Within a mean-field microkinetic model on RPBE//rev-vdW-DF2 (worse than guessing on published processes), thermal ALD of TaN on N-terminated ε-TaN(10-11) from Ta(CH3)3Cl2, then NH3, then H2 (doses: 10 Pa for 2 s then 100 Pa for 10 s then 100 Pa for 10 s, with 5 s purges) (remark: this model missed its lab check; the model lacks some of a nitride's states, so a lack of growth may be false; growth from the precursor alone may be false; the model has no sink for the precursor's carbon, so any that stays limits growth; no growth of TaN, with solid TaC favoured; that may be false, as this functional puts deposition too far uphill) is found to have a net growth per cycle (GPC) of N at 100 °C of 0.0067 atoms/nm² and a net growth per cycle (GPC) of Ta at 100 °C of 0.0058 atoms/nm².